According to HSE06, monoclinic BaZnB$_{2}$O$_{5}$ [No. 5] has a calculated VBM–CBM gap of 5.46 eV.

At the r²SCAN level, orthorhombic Y$_{2}$NiRh$_{2}$ [No. 71] shows a mean Bader charge on yttrium atoms of 1.63 e, a mean Bader charge on nickel atoms of -0.49 e and a mean Bader charge on rhodium atoms of -1.38 e.